Computed values

When the point defect La_{Mg} in ordered Mg0.5Zn0.5O (No. 26) (alloy with an ordered atomic arrangement) is calculated with DD-RSH-CAM, the d_NN(La–O) at q = +1 is 2.23 Å and the off-center displacement of La (charge state +1) is 0.04 Å.